{"formula": "TlNp6O18", "sg": "P1", "xc": "r²SCAN+U", "nearest neighbours (Np–O) [Å]": 1.87, "nearest neighbours (Tl–O) [Å]": 2.72}
{"formula": "GdIO₄W", "sg": "C2/m", "xc": "DFT (r2SCAN)", "nearest neighbours (W–O) [Å]": 1.77, "nearest neighbours (Gd–O) [Å]": 2.32, "nearest neighbours (Gd–I) [Å]": 3.13}
{"formula": "Pd2MnSi", "sg": "Cmcm", "xc": "DFT (r2SCAN)", "nearest neighbours (Pd–Si) [Å]": 2.43, "nearest neighbours (Mn–Si) [Å]": 2.75}
{"formula": "CuInHfTe2S", "sg": "Cmcm", "xc": "DFT (r2SCAN)", "nearest neighbours (Cu–S) [Å]": 2.32, "nearest neighbours (Cu–Te) [Å]": 2.59, "nearest neighbours (Hf–S) [Å]": 2.64, "nearest neighbours (In–S) [Å]": 3.19}
{"formula": "IO₈Sc₂Tl", "sg": "Cmmm", "xc": "DFT (r2SCAN)", "nearest neighbours (I–O) [Å]": 1.88, "nearest neighbours (Sc–O) [Å]": 2.06, "nearest neighbours (Tl–O) [Å]": 2.07}
{"formula": "Al₈Mg₃Sr₃", "sg": "Immm", "xc": "DFT (r2SCAN)", "nearest neighbours (Al–Al) [Å]": 2.70, "nearest neighbours (Mg–Al) [Å]": 2.84, "nearest neighbours (Mg–Mg) [Å]": 3.11, "nearest neighbours (Sr–Al) [Å]": 3.30}
{"formula": "K₂LiPSe₄", "sg": "Fddd", "xc": "r²SCAN+rVV10", "nearest neighbours (P–Se) [Å]": 2.21, "nearest neighbours (Li–Se) [Å]": 2.50, "nearest neighbours (K–Se) [Å]": 3.37}
{"formula": "Cl₁₂CrCu₅", "sg": "C2/m", "xc": "r²SCAN+U+rVV10", "nearest neighbours (Cu–Cl) [Å]": 2.29, "nearest neighbours (Cr–Cl) [Å]": 2.33}
{"formula": "Ca₃Cu₃Ge", "sg": "C2/m", "xc": "DFT (r2SCAN)", "nearest neighbours (Cu–Cu) [Å]": 2.41, "nearest neighbours (Cu–Ge) [Å]": 2.46, "nearest neighbours (Ca–Cu) [Å]": 2.97}
{"formula": "GaS₉SbSm₄", "sg": "Aea2", "xc": "DFT (r2SCAN)", "nearest neighbours (Ga–S) [Å]": 2.28, "nearest neighbours (Sb–S) [Å]": 2.45, "nearest neighbours (Sm–S) [Å]": 2.74}
{"formula": "NbMoN", "sg": "P4/nmm", "xc": "DFT (r2SCAN)", "nearest neighbours (Mo–N) [Å]": 2.15, "nearest neighbours (Nb–N) [Å]": 2.20}
{"formula": "Cu13MnGe3S16", "sg": "P-43n", "xc": "DFT (r2SCAN)", "nearest neighbours (Mn–S) [Å]": 2.24, "nearest neighbours (Ge–S) [Å]": 2.25, "nearest neighbours (Cu–S) [Å]": 2.27}
{"formula": "Pt₃Si₅Y₂", "sg": "Ibam", "xc": "DFT (r2SCAN)", "nearest neighbours (Pt–Si) [Å]": 2.37, "nearest neighbours (Y–Si) [Å]": 2.99}
{"formula": "FeMoV₂", "sg": "P4/mmm", "xc": "DFT (r2SCAN)", "nearest neighbours (V–Fe) [Å]": 2.59, "nearest neighbours (V–Mo) [Å]": 2.62}
{"formula": "Ga₄IrNiSr₂", "sg": "Amm2", "xc": "DFT (r2SCAN)", "nearest neighbours (Ni–Ga) [Å]": 2.45, "nearest neighbours (Ir–Ga) [Å]": 2.55, "nearest neighbours (Sr–Ni) [Å]": 3.02, "nearest neighbours (Sr–Ir) [Å]": 3.06}
{"formula": "Cs₂S₆Sc₂U", "sg": "C2/m", "xc": "r²SCAN+rVV10", "nearest neighbours (Sc–S) [Å]": 2.61, "nearest neighbours (U–S) [Å]": 2.70, "nearest neighbours (Cs–S) [Å]": 3.43}
{"formula": "C₆H₅Ag₂ClO₅S", "sg": "P2₁/c", "xc": "r²SCAN+rVV10", "nearest neighbours (Ag–O) [Å]": 2.17, "nearest neighbours (Ag–C) [Å]": 2.40}
{"formula": "BaCdCl₄", "sg": "P4/nbm", "xc": "r²SCAN+rVV10", "nearest neighbours (Cd–Cl) [Å]": 2.50, "nearest neighbours (Ba–Cl) [Å]": 3.14}
{"formula": "MnPd₆Zn₅", "sg": "Cmmm", "xc": "DFT (r2SCAN)", "nearest neighbours (Pd–Zn) [Å]": 2.62, "nearest neighbours (Mn–Pd) [Å]": 2.67}
{"formula": "C₁₂H₁₃CuN₃O₈", "sg": "P1̄", "xc": "r²SCAN+rVV10", "nearest neighbours (N–N) [Å]": 1.34, "nearest neighbours (C–C) [Å]": 1.38, "nearest neighbours (Cu–O) [Å]": 1.93}
{"formula": "Zr3RuCu", "sg": "Cmcm", "xc": "DFT (r2SCAN)", "nearest neighbours (Zr–Ru) [Å]": 2.79, "nearest neighbours (Zr–Cu) [Å]": 2.83}
{"formula": "HfTaMo2", "sg": "P4/mmm", "xc": "DFT (r2SCAN)", "nearest neighbours (Ta–Mo) [Å]": 2.78, "nearest neighbours (Hf–Mo) [Å]": 2.87}
{"formula": "AsBa₂GePt₆", "sg": "R3̄m", "xc": "DFT (r2SCAN)", "nearest neighbours (Pt–As) [Å]": 2.45, "nearest neighbours (Pt–Ge) [Å]": 2.50, "nearest neighbours (Ba–Pt) [Å]": 3.30}
{"formula": "As₂CrRb₂", "sg": "Ibam", "xc": "r²SCAN+rVV10", "nearest neighbours (Cr–As) [Å]": 2.41, "nearest neighbours (Rb–As) [Å]": 3.49}